Simulation summary

fluorinated wurtzite ZnO(10-10), with 11.9 F per nm², ligand transfer F* + SiI(CH3)3 → I* + SiF(CH3)3, which hands I to a top Zn atom (originally bonded to 4 F and 1 O), 1.34 nm² cell by r2SCAN+rVV10 (remark: the surface is metastable, as it has a lower form) => length of the newly formed I-Zn bond in the product 2.61 Å